Relaxed structures from a DFT study of NF3 adsorbed on W(110), with half a layer of O in threefold hollows (2×1)

They can include metastable forms and reference structures, such as a clean host or a free molecule. Learned potentials proposed many of the starting structures, and made any amorphous part.

A slab (F3NO8W64), relaxed in r2SCAN+rVV10 with the first 32 atoms held:
76
Lattice="10.9511 0 0 -3.6504 10.3248 0 0 0 25" pbc="T T F"
W 0.913 1.291 5
W 3.65 1.291 5
W 6.388 1.291 5
W 9.126 1.291 5
W 0 3.872 5
W 2.738 3.872 5
W 5.476 3.872 5
W 8.213 3.872 5
W -0.913 6.453 5
W 1.825 6.453 5
W 4.563 6.453 5
W 7.301 6.453 5
W -1.825 9.034 5
W 0.913 9.034 5
W 3.65 9.034 5
W 6.388 9.034 5
W 0 0 7.235
W 2.738 0 7.235
W 5.476 0 7.235
W 8.213 0 7.235
W -0.913 2.581 7.235
W 1.825 2.581 7.235
W 4.563 2.581 7.235
W 7.301 2.581 7.235
W -1.825 5.162 7.235
W 0.913 5.162 7.235
W 3.65 5.162 7.235
W 6.388 5.162 7.235
W -2.738 7.744 7.235
W 0 7.744 7.235
W 2.738 7.744 7.235
W 5.476 7.744 7.235
W 0.903 1.301 9.499
W 3.632 1.3 9.459
W 6.378 1.3 9.5
W 9.107 1.303 9.462
W -0.01 3.881 9.499
W 2.721 3.885 9.463
W 5.465 3.882 9.5
W 8.195 3.882 9.461
W -0.922 6.463 9.498
W 1.809 6.463 9.462
W 4.552 6.462 9.503
W 7.283 6.464 9.46
W -1.835 9.044 9.498
W 0.895 9.045 9.46
W 3.642 9.045 9.499
W 6.371 9.048 9.459
W 5.377 0.082 11.664
W 10.852 0.084 11.663
W 1.839 2.554 11.71
W 7.314 2.557 11.72
W 4.464 2.659 11.656
W 9.937 2.665 11.665
W 0.918 5.138 11.709
W 6.404 5.137 11.713
W 3.543 5.237 11.685
W 9.023 5.246 11.663
W 0.016 7.719 11.717
W 5.494 7.723 11.712
W 2.64 7.828 11.66
W 8.117 7.829 11.66
W -0.896 10.3 11.716
W 4.577 10.302 11.717
O 1.335 0.908 12.854
O 6.808 0.907 12.859
O 0.43 3.49 12.857
O 5.89 3.489 12.859
O -0.493 6.069 12.855
O 5.007 6.089 12.853
O -1.404 8.651 12.856
O 4.073 8.65 12.855
N 3.11 4.729 14.617
F 2.949 3.412 15.003
F 1.949 5.309 15.086
F 4.045 5.181 15.507

A slab (F3NO8W64), relaxed in r2SCAN+rVV10 with the first 32 atoms held:
76
Lattice="10.9511 0 0 -3.6504 10.3248 0 0 0 25" pbc="T T F"
W 0.913 1.291 5
W 3.65 1.291 5
W 6.388 1.291 5
W 9.126 1.291 5
W 0 3.872 5
W 2.738 3.872 5
W 5.476 3.872 5
W 8.213 3.872 5
W -0.913 6.453 5
W 1.825 6.453 5
W 4.563 6.453 5
W 7.301 6.453 5
W -1.825 9.034 5
W 0.913 9.034 5
W 3.65 9.034 5
W 6.388 9.034 5
W 0 0 7.235
W 2.738 0 7.235
W 5.476 0 7.235
W 8.213 0 7.235
W -0.913 2.581 7.235
W 1.825 2.581 7.235
W 4.563 2.581 7.235
W 7.301 2.581 7.235
W -1.825 5.162 7.235
W 0.913 5.162 7.235
W 3.65 5.162 7.235
W 6.388 5.162 7.235
W -2.738 7.744 7.235
W 0 7.744 7.235
W 2.738 7.744 7.235
W 5.476 7.744 7.235
W 0.903 1.3 9.498
W 3.633 1.302 9.46
W 6.379 1.301 9.499
W 9.108 1.305 9.458
W -0.009 3.882 9.499
W 2.72 3.881 9.458
W 5.466 3.882 9.5
W 8.194 3.885 9.463
W -0.922 6.462 9.499
W 1.808 6.466 9.463
W 4.553 6.464 9.5
W 7.282 6.463 9.461
W -1.835 9.044 9.498
W 0.897 9.044 9.463
W 3.64 9.043 9.504
W 6.37 9.046 9.46
W 5.378 0.084 11.66
W 10.855 0.085 11.66
W 1.841 2.556 11.715
W 7.315 2.558 11.718
W 4.465 2.663 11.665
W 9.939 2.665 11.663
W 0.926 5.136 11.71
W 6.401 5.138 11.72
W 3.551 5.24 11.655
W 9.024 5.246 11.665
W 0.004 7.718 11.708
W 5.491 7.718 11.713
W 2.629 7.817 11.687
W 8.11 7.827 11.663
W -0.896 10.3 11.717
W 4.581 10.304 11.712
O 1.334 0.908 12.856
O 6.811 0.907 12.855
O 0.423 3.489 12.854
O 5.894 3.488 12.859
O -0.483 6.071 12.857
O 4.976 6.07 12.86
O -1.405 8.65 12.855
O 4.096 8.672 12.852
N 2.217 7.312 14.597
F 1.992 6.002 14.975
F 1.1 7.951 15.096
F 3.194 7.703 15.47

A slab (F3NO8W64), relaxed in r2SCAN+rVV10 with the first 32 atoms held:
76
Lattice="10.9511 0 0 -3.6504 10.3248 0 0 0 25" pbc="T T F"
W 0.913 1.291 5
W 3.65 1.291 5
W 6.388 1.291 5
W 9.126 1.291 5
W 0 3.872 5
W 2.738 3.872 5
W 5.476 3.872 5
W 8.213 3.872 5
W -0.913 6.453 5
W 1.825 6.453 5
W 4.563 6.453 5
W 7.301 6.453 5
W -1.825 9.034 5
W 0.913 9.034 5
W 3.65 9.034 5
W 6.388 9.034 5
W 0 0 7.235
W 2.738 0 7.235
W 5.476 0 7.235
W 8.213 0 7.235
W -0.913 2.581 7.235
W 1.825 2.581 7.235
W 4.563 2.581 7.235
W 7.301 2.581 7.235
W -1.825 5.162 7.235
W 0.913 5.162 7.235
W 3.65 5.162 7.235
W 6.388 5.162 7.235
W -2.738 7.744 7.235
W 0 7.744 7.235
W 2.738 7.744 7.235
W 5.476 7.744 7.235
W 0.902 1.302 9.5
W 3.632 1.301 9.461
W 6.378 1.3 9.499
W 9.109 1.304 9.463
W -0.011 3.88 9.504
W 2.719 3.883 9.46
W 5.466 3.882 9.498
W 8.197 3.882 9.463
W -0.922 6.464 9.499
W 1.808 6.467 9.458
W 4.553 6.463 9.498
W 7.283 6.464 9.46
W -1.835 9.044 9.5
W 0.894 9.047 9.463
W 3.641 9.044 9.499
W 6.37 9.044 9.458
W 5.374 0.084 11.665
W 10.852 0.078 11.655
W 1.84 2.556 11.713
W 7.305 2.556 11.709
W 4.46 2.664 11.663
W 9.93 2.655 11.687
W 0.931 5.142 11.712
W 6.405 5.138 11.717
W 3.554 5.247 11.66
W 9.028 5.246 11.66
W 0.014 7.721 11.718
W 5.492 7.718 11.715
W 2.639 7.828 11.663
W 8.115 7.826 11.665
W -0.9 10.301 11.72
W 4.576 10.298 11.711
O 1.326 0.908 12.86
O 6.817 0.909 12.858
O 0.445 3.509 12.852
O 5.896 3.488 12.855
O -0.49 6.069 12.855
O 4.984 6.07 12.856
O -1.407 8.651 12.859
O 4.073 8.651 12.854
N 9.518 2.149 14.597
F 9.286 0.84 14.975
F 8.405 2.793 15.098
F -0.453 2.534 15.469

A slab (F3NO8W64), relaxed in r2SCAN+rVV10 with the first 32 atoms held:
76
Lattice="10.9511 0 0 -3.6504 10.3248 0 0 0 25" pbc="T T F"
W 0.913 1.291 5
W 3.65 1.291 5
W 6.388 1.291 5
W 9.126 1.291 5
W 0 3.872 5
W 2.738 3.872 5
W 5.476 3.872 5
W 8.213 3.872 5
W -0.913 6.453 5
W 1.825 6.453 5
W 4.563 6.453 5
W 7.301 6.453 5
W -1.825 9.034 5
W 0.913 9.034 5
W 3.65 9.034 5
W 6.388 9.034 5
W 0 0 7.235
W 2.738 0 7.235
W 5.476 0 7.235
W 8.213 0 7.235
W -0.913 2.581 7.235
W 1.825 2.581 7.235
W 4.563 2.581 7.235
W 7.301 2.581 7.235
W -1.825 5.162 7.235
W 0.913 5.162 7.235
W 3.65 5.162 7.235
W 6.388 5.162 7.235
W -2.738 7.744 7.235
W 0 7.744 7.235
W 2.738 7.744 7.235
W 5.476 7.744 7.235
W 3.634 1.301 9.442
W 0.901 1.32 9.496
W 6.386 1.288 9.493
W 9.122 1.314 9.457
W -0.021 3.898 9.477
W 2.71 3.884 9.454
W 5.469 3.863 9.504
W 8.184 3.883 9.479
W 4.538 6.427 9.48
W 7.32 6.438 9.536
W -0.921 6.471 9.507
W 1.806 6.459 9.474
W 0.916 9.047 9.452
W 3.64 9.048 9.459
W -1.827 9.062 9.521
W 6.393 9.068 9.477
W 5.428 7.736 11.512
W 5.398 0.017 11.646
W 4.431 2.598 11.634
W 2.793 0.081 11.708
W 10.861 0.135 11.724
W 7.302 2.439 11.696
W 1.813 2.585 11.706
W 9.945 2.728 11.658
W 9.025 5.149 11.733
W 0.857 5.16 11.731
W 3.593 5.179 11.681
W 0.007 7.781 11.669
W 2.66 7.757 11.693
W 4.583 10.29 11.673
N 7.047 6.649 11.769
W -2.639 8.099 11.824
W 6.224 4.885 11.925
O 6.821 0.8 12.844
O 4.195 8.613 12.795
O 1.403 1.006 12.88
O 5.891 3.195 12.928
O 0.459 3.48 12.902
O 2.288 6.113 12.89
O -0.497 6.154 12.86
O -1.185 8.796 12.948
F 7.877 5.066 13.448
F 4.837 5.424 13.389
F 7.31 9.114 13.365

A slab (F3NO8W64), relaxed in rev-vdW-DF2 with the first 32 atoms held:
76
Lattice="10.9873 0 0 -3.6624 10.3589 0 0 0 25.0825" pbc="T T F"
W 0.916 1.295 5.017
W 3.662 1.295 5.017
W 6.409 1.295 5.017
W 9.156 1.295 5.017
W 0 3.885 5.017
W 2.747 3.885 5.017
W 5.494 3.885 5.017
W 8.24 3.885 5.017
W -0.916 6.474 5.017
W 1.831 6.474 5.017
W 4.578 6.474 5.017
W 7.325 6.474 5.017
W -1.831 9.064 5.017
W 0.916 9.064 5.017
W 3.662 9.064 5.017
W 6.409 9.064 5.017
W 0 0 7.259
W 2.747 0 7.259
W 5.494 0 7.259
W 8.24 0 7.259
W -0.916 2.59 7.259
W 1.831 2.59 7.259
W 4.578 2.59 7.259
W 7.325 2.59 7.259
W -1.831 5.179 7.259
W 0.916 5.179 7.259
W 3.662 5.179 7.259
W 6.409 5.179 7.259
W -2.747 7.77 7.259
W 0 7.77 7.259
W 2.747 7.77 7.259
W 5.494 7.77 7.259
W 0.905 1.305 9.528
W 3.643 1.307 9.489
W 6.398 1.305 9.529
W 9.137 1.308 9.49
W -0.011 3.894 9.527
W 2.729 3.898 9.491
W 5.483 3.895 9.528
W 8.221 3.897 9.489
W -0.927 6.485 9.528
W 1.813 6.487 9.489
W 4.566 6.483 9.531
W 7.306 6.487 9.489
W -1.842 9.074 9.528
W 0.897 9.077 9.489
W 3.652 9.074 9.528
W 6.39 9.078 9.488
W 5.39 0.09 11.701
W 10.883 0.091 11.7
W 1.84 2.57 11.746
W 7.333 2.571 11.749
W 4.474 2.678 11.698
W 9.967 2.68 11.701
W 0.919 5.159 11.741
W 6.418 5.16 11.746
W 3.553 5.265 11.71
W 9.05 5.27 11.7
W 0.01 7.75 11.748
W 5.505 7.752 11.746
W 2.644 7.859 11.699
W 8.138 7.86 11.699
W -0.906 10.339 11.748
W 4.587 10.34 11.749
O 1.34 0.916 12.9
O 6.833 0.916 12.901
O 0.428 3.507 12.899
O 5.915 3.505 12.901
O -0.49 6.094 12.9
O 5.015 6.106 12.897
O -1.407 8.684 12.9
O 4.087 8.684 12.9
N 3.156 4.97 14.921
F 2.199 4.146 15.518
F 2.833 6.224 15.451
F 4.309 4.641 15.629

A slab (F3NO8W64), relaxed in vdW-DF2 with the first 32 atoms held:
76
Lattice="11.2424 0 0 -3.7475 10.5994 0 0 0 25.665" pbc="T T F"
W 0.937 1.325 5.133
W 3.747 1.325 5.133
W 6.558 1.325 5.133
W 9.369 1.325 5.133
W 0 3.975 5.133
W 2.811 3.975 5.133
W 5.622 3.975 5.133
W 8.431 3.975 5.133
W -0.937 6.625 5.133
W 1.873 6.625 5.133
W 4.684 6.625 5.133
W 7.495 6.625 5.133
W -1.874 9.274 5.133
W 0.937 9.274 5.133
W 3.747 9.274 5.133
W 6.558 9.274 5.133
W 0 0 7.428
W 2.811 0 7.428
W 5.622 0 7.428
W 8.431 0 7.428
W -0.937 2.65 7.428
W 1.873 2.65 7.428
W 4.684 2.65 7.428
W 7.495 2.65 7.428
W -1.874 5.299 7.428
W 0.937 5.299 7.428
W 3.747 5.299 7.428
W 6.558 5.299 7.428
W -2.811 7.95 7.428
W 0 7.95 7.428
W 2.811 7.95 7.428
W 5.622 7.95 7.428
W 3.728 1.337 9.711
W 9.349 1.338 9.712
W 2.792 3.988 9.711
W 8.412 3.987 9.712
W 1.854 6.638 9.71
W 7.475 6.638 9.711
W 0.918 9.288 9.711
W 6.539 9.288 9.711
W 0.928 1.335 9.753
W 6.55 1.335 9.754
W -0.009 3.984 9.753
W 5.613 3.985 9.753
W -0.946 6.635 9.753
W 4.676 6.634 9.754
W -1.882 9.284 9.753
W 3.739 9.285 9.754
W 5.506 0.091 11.975
W 11.127 0.091 11.975
W 1.903 2.619 12.025
W 7.523 2.62 12.028
W 4.569 2.739 11.972
W 10.19 2.742 11.976
W 0.962 5.269 12.021
W 6.587 5.269 12.026
W 3.628 5.388 11.974
W 9.252 5.391 11.975
W 0.03 7.919 12.027
W 5.651 7.921 12.026
W 2.696 8.04 11.974
W 8.317 8.041 11.974
W -0.907 10.569 12.027
W 4.713 10.57 12.027
O 1.375 0.924 13.178
O 6.996 0.924 13.18
O 0.443 3.576 13.179
O 6.056 3.574 13.18
O -0.497 6.223 13.179
O 5.13 6.23 13.177
O -1.436 8.873 13.179
O 4.185 8.873 13.179
N 3.318 5.04 15.357
F 3.004 6.331 15.899
F 2.33 4.211 15.983
F 4.497 4.694 16.082

A slab (F3NO8W64), relaxed in rev-vdW-DF2 with the first 32 atoms held:
76
Lattice="10.9873 0 0 -3.6624 10.3589 0 0 0 25.0825" pbc="T T F"
W 0.916 1.295 5.017
W 3.662 1.295 5.017
W 6.409 1.295 5.017
W 9.156 1.295 5.017
W 0 3.885 5.017
W 2.747 3.885 5.017
W 5.494 3.885 5.017
W 8.24 3.885 5.017
W -0.916 6.474 5.017
W 1.831 6.474 5.017
W 4.578 6.474 5.017
W 7.325 6.474 5.017
W -1.831 9.064 5.017
W 0.916 9.064 5.017
W 3.662 9.064 5.017
W 6.409 9.064 5.017
W 0 0 7.259
W 2.747 0 7.259
W 5.494 0 7.259
W 8.24 0 7.259
W -0.916 2.59 7.259
W 1.831 2.59 7.259
W 4.578 2.59 7.259
W 7.325 2.59 7.259
W -1.831 5.179 7.259
W 0.916 5.179 7.259
W 3.662 5.179 7.259
W 6.409 5.179 7.259
W -2.747 7.77 7.259
W 0 7.77 7.259
W 2.747 7.77 7.259
W 5.494 7.77 7.259
W 0.902 1.326 9.526
W 3.644 1.306 9.47
W 6.405 1.29 9.523
W 9.15 1.321 9.488
W -0.025 3.913 9.508
W 2.717 3.898 9.482
W 5.487 3.877 9.538
W 8.209 3.894 9.506
W 4.553 6.446 9.507
W -0.923 6.495 9.533
W 1.811 6.481 9.503
W -1.834 9.092 9.55
W 0.919 9.08 9.479
W 3.653 9.076 9.491
W 6.416 9.099 9.509
W 7.344 6.458 9.563
W 5.454 7.748 11.551
W 5.412 0.018 11.684
W 2.795 0.087 11.741
W 7.319 2.45 11.731
W 1.812 2.603 11.739
W 4.44 2.605 11.67
W 9.973 2.746 11.698
W 3.599 5.196 11.717
W 0.003 7.813 11.701
W 2.661 7.786 11.727
W 4.59 10.316 11.703
W 10.887 0.155 11.763
W 0.851 5.184 11.766
W 9.037 5.192 11.763
N 7.092 6.651 11.784
W -2.653 8.134 11.863
W 6.235 4.895 11.977
O 4.213 8.631 12.836
O 6.846 0.802 12.889
O 1.408 1.017 12.925
O 0.456 3.5 12.947
O 2.294 6.133 12.933
O -0.497 6.18 12.901
O 5.901 3.195 12.98
O -1.185 8.832 12.992
F 4.839 5.435 13.449
F 7.325 9.15 13.415
F 7.897 5.075 13.508

A slab (F3NO8W64), relaxed in vdW-DF2 with the first 32 atoms held:
76
Lattice="11.2424 0 0 -3.7475 10.5994 0 0 0 25.665" pbc="T T F"
W 0.937 1.325 5.133
W 3.747 1.325 5.133
W 6.558 1.325 5.133
W 9.369 1.325 5.133
W 0 3.975 5.133
W 2.811 3.975 5.133
W 5.622 3.975 5.133
W 8.431 3.975 5.133
W -0.937 6.625 5.133
W 1.873 6.625 5.133
W 4.684 6.625 5.133
W 7.495 6.625 5.133
W -1.874 9.274 5.133
W 0.937 9.274 5.133
W 3.747 9.274 5.133
W 6.558 9.274 5.133
W 0 0 7.428
W 2.811 0 7.428
W 5.622 0 7.428
W 8.431 0 7.428
W -0.937 2.65 7.428
W 1.873 2.65 7.428
W 4.684 2.65 7.428
W 7.495 2.65 7.428
W -1.874 5.299 7.428
W 0.937 5.299 7.428
W 3.747 5.299 7.428
W 6.558 5.299 7.428
W -2.811 7.95 7.428
W 0 7.95 7.428
W 2.811 7.95 7.428
W 5.622 7.95 7.428
W 3.733 1.337 9.696
W 6.557 1.324 9.749
W 9.366 1.352 9.708
W -0.017 4 9.727
W 2.784 3.987 9.702
W 8.402 3.987 9.731
W 1.853 6.63 9.726
W 4.656 6.596 9.729
W 0.936 9.29 9.701
W 3.731 9.295 9.71
W 6.559 9.311 9.727
W 0.927 1.352 9.751
W 5.619 3.972 9.763
W -0.948 6.639 9.765
W 7.522 6.607 9.785
W -1.88 9.299 9.788
W 5.558 7.945 11.808
W 4.541 2.682 11.944
W 5.532 0.016 11.96
W 2.883 0.076 12.022
W 11.132 0.135 12.032
W 7.505 2.505 12.007
W 1.879 2.649 12.015
W 10.198 2.807 11.967
W 0.891 5.295 12.033
W 3.696 5.308 11.988
W 0.008 7.986 11.973
W 2.697 7.975 11.994
W 4.715 10.568 11.983
W 9.285 5.249 12.061
N 7.198 6.851 12.091
W -2.728 8.315 12.159
W 6.403 5.022 12.252
O 4.299 8.84 13.11
O 6.997 0.817 13.171
O 1.45 1.03 13.198
O 0.489 3.566 13.224
O -0.5 6.309 13.182
O 2.369 6.264 13.213
O 6.058 3.285 13.258
O -1.216 9.015 13.283
F 4.975 5.587 13.747
F 7.493 9.368 13.744
F 8.128 5.218 13.815
